Simulation summary

When the point defect Na_C in diamond (C) (neutral, 3 unpaired electrons) is calculated with DFT-PBEsol (remark: from a small supercell, whose images affect the defect strongly), the distance from Na to C (the 3 nearest C) is 1.88 Å and the distance from Na to C (the 4th nearest C) is 1.92 Å.